According to r2SCAN, SrAg2InS4 (space group I-42m) has a volume of 23 Å³/atom.
At the r2SCAN+rVV10 level, La6P5F (space group C2/m, #12) shows a per-atom electron population of the occupied F(2p) states of 5.6 and an occupied F 2p band center relative to the Fermi level of -6.89 eV.
At the r2SCAN level, MgPd4Al3 (space group P4/mmm, #123) shows a real part of the dielectric constant at a wavelength of 633 nm of -8.5 and an absorptive part ε2 of the complex permittivity for 633 nm light of 2.1.
At the r2SCAN+rVV10 level, TlOsBr6 (space group C2/c, #15) shows a C44 of 6.6 GPa, a C55 of 6.1 GPa, a C66 of 11.0 GPa, a C15 of -1.8 GPa, a C25 of -2.3 GPa and a C35 of 5.1 GPa.
According to r2SCAN, Nb3Ru2Ir (space group Cmmm) has an absorption cross section per unit volume of a small sphere in water from 400 to 700 nm of 7.9 μm²/μm³ and an absorption cross section per unit volume of a small sphere in water from 700 to 1350 nm of 5.1 μm²/μm³.
At the r2SCAN level, CePdPb (space group P-62m, #189) shows a saturation magnetization of 0.17 T and a spin polarization of the density of states at the Fermi level of 29 %.
According to r2SCAN, Sr2LaTaO6 (space group C2/m, #12) has a per-atom electron population of the occupied La(5d) states of 1.2, a DOS-weighted average of E − E_VBM over occupied La 5d states of -2.24 eV, a per-atom electron population of the occupied La(4f) states of 0.3, a DOS-weighted average of E − E_VBM over occupied La 4f states of -1.18 eV, a per-atom electron population of the occupied Ta(5d) states of 2.3 and a DOS-weighted average of E − E_VBM over occupied Ta 5d states of -3.12 eV.
At the r2SCAN level, the 119Sn Mössbauer spectrum of Au4SnSb (space group P1) shows a Sn Mössbauer shift δ (w.r.t. CaSnO3 or SnO2) of 2.24 mm/s, a quadrupole splitting ΔEQ of Sn of 0.57 mm/s, a principal EFG component Vzz at the Sn site of -6.10 ×10²¹ V/m² and an electric field gradient asymmetry η at the tin nucleus of 0.93.
According to r2SCAN+rVV10, RbKGeSe3 (space group P-1, #2) has a calculated bandgap of 1.9 eV.
According to r2SCAN+rVV10, RbKMg2As2 (space group P4mm, #99) has an energy separation between the two highest valence bands of 0.00 eV.
According to r2SCAN, CaPd4Ge2 (space group P42/mnm, #136) has a volume of 17 Å³/atom.
At the r2SCAN+rVV10 level, C13H11N3O2Os (space group P-1) shows a volume of 10 Å³/atom.
According to r2SCAN, Na3N (space group Pnma) has an imaginary dielectric function ε2 (interband only) at 3 eV of 5.9 and an imaginary dielectric function ε2 (interband only) at 5 eV of 2.1.
At the r2SCAN level, SmRhBi (space group Pnma, #62) shows an E_form of -0.8 eV per atom.
At the r2SCAN level, SrAgZnF6 (space group C2/c, #15) shows a compression modulus of 63 GPa.
At the r2SCAN + SOC level, Rb2PbO2 (space group P-1, #2) shows a valence-band spin-splitting energy of 0.00 meV, a linear spin-splitting coefficient for holes of 0.00 eV Å, a SOC-induced conduction-band spin splitting of 0.00 meV and a coefficient α of the linear-in-k spin splitting in the conduction band of 0.00 eV Å.
According to r2SCAN, Ti5Cr (space group Cmmm, #65) has a largest sphere-integrated spin magnetic moment of 3.18 μ_B.
According to r2SCAN shifted to the HSE06 gap, K3Pm2SmO6 (space group C2/m, #12) has a RI (λ = 589 nm, ⊥ ab plane) of 1.80, a refractive index at 589 nm for light polarized along a of 1.89 and a refractive index for 589 nm light polarised parallel to the b-axis of 1.89.
According to r2SCAN, CaPtAs2 (space group P2/m, #10) has an absorption cross section per unit volume of a small sphere in water from 400 to 700 nm of 12 μm²/μm³ and an absorption cross section per unit volume of a small sphere in water from 700 to 1350 nm of 3.2 μm²/μm³.
According to r2SCAN, half-Heusler MgAuSn has a C11 of 113 GPa, a C12 of 62.9 GPa and a C44 of 34.3 GPa.
At the HSE06 level, AgIn5S8 (space group P-42m) shows a calculated bandgap of 1.7 eV. Experiment gives AgIn5S8 (cubic spinel, Fd-3m) a band gap of 1.8 eV (300 K, direct).
At the r2SCAN level, Hf2ON2 (space group P1, #1) shows a hole effective mass along a direction 10° from [101] of 1.3 m_e, a mh* (19° from b*) of 2.3 m_e and a hole effective mass along a direction 16° from [10−1] of 3.7 m_e.
According to r2SCAN, YPtAu2 (space group Cmcm, #63) has a per-atom electron population of the occupied Y(4d) states of 2.0, an occupied Y 4d band center relative to the Fermi level of -3.15 eV, a per-atom electron population of the occupied Pt(5d) states of 9.2, an occupied Pt 5d band center relative to the Fermi level of -3.03 eV, a per-atom electron population of the occupied Au(5d) states of 9.7 and an occupied Au 5d band center relative to the Fermi level of -4.55 eV.
At the r2SCAN+U level, Mo2O2(PO4)(P2O7) (space group P-1, #2) shows a VBM offset between the two spin channels of 1.29 eV and a width of the fully spin-polarized energy window above the CBM of 0.02 eV.